Calculated properties

Calculations on ordered AlSe0.75S0.25 [P3m1] (uniaxial strain ε = -1% along [11-20]) with PBE+D3(BJ) (remark: without LO-TO splitting) yield a highest zone-center phonon frequency of 473 cm⁻¹.